First-principles data

crystal  symmetry  case  functional  remark  result
MnSb  P63/mmc  (10-10) surface, 13.8 Å film  vdW-DF2  -  net magnetization 1.56 μ_B/atom
NiAl (nickel monoaluminide)  R-3m, rhombohedral  (10-10) face, 7.1 Å film  r²SCAN+rVV10  -  surface formation energy 1.81 J/m^2
Al4Sb3As  P-43m, cubic  -  HSE06  doubtful: it includes the strain energy of another functional's geometry  ΔH_mix relative to AlAs (F-43m) and AlSb (F-43m) 27.96 meV/atom
Os8Sc3Lu  P3m1, trigonal  -  PBE  -  average volume per atom 16.8 Å³/atom
PtFe3  -  (111) film, about 9 Å thick, with Os for the outermost Fe  PBEsol  -  E_vac − EF 5.57 eV
Hf5ZrN4  Pm  -  PBE  -  heat of formation -1.47 eV per atom
TiTaGe2Si2  F222  (110) surface, 4.2 Å film  r2SCAN  -  E_vac − EF 4.46 eV
luzonite-type Ga3AlAs4  -  -  PBEsol  doubtful: it includes the strain energy of another functional's geometry  heat of formation -0.34 eV per atom
PtGe2  -  (100) film, about 12 Å thick  r2SCAN  -  E_vac − EF 4.86 eV
K2NiF4  Fmmm  neutral H interstitial, 28-atom cell  PBEsol+U  doubtful  calculated widest gap in the density of states around EF 1.152 eV
cubic Laves phase Mn2Zr  -  point defect v(Mn)[0], 24-atom cell, Zr-rich  SevenNet-l3i5 (machine-learned potential)  -  ΔEf 1.65 eV
LaI (lanthanum monoiodide)  P6_3/mmc, hexagonal  (11-20) face, 4.0 Å film  PBEsol  doubtful: it includes the strain energy of another functional's geometry  surface formation energy 0.83 J/m^2
hexagonal niobium disilicide  -  point defect As(Si), 16.7% As  rSCAN  -  density of states within about 0.4 eV of the Fermi energy 0.283 states/eV per atom
HgMgSeTe  P3m1, trigonal  point defect Se(Te)[0], 36-atom cell, from the pure elements  PBEsol  -  ΔEf -0.63 eV
PtSnS2Se2  P3m1, trigonal  point defect Sb(Sn), 1 in 4  PBE+D3(BJ)  -  cell parameter a 3.702 Å; cell parameter along the c axis 11.06 Å; mean dopant–neighbour distance over the 6 closest atoms 2.692 Å; relative change in volume per atom -0.005 %
SrTiNi2Sb2  R3m  (11-20) surface, 8.6 Å film  MACE-MPA-0 (machine-learned potential)  -  surface formation energy 1.04 J/m^2